DFT results

crystal & case & functional & Bader charge of the K atom (defect charge +1) [e] \\
\hline
cubic CaF$_2$ & K at an interstitial site (K$_\text{i}$) & DFT (r2SCAN) & 0.81 \\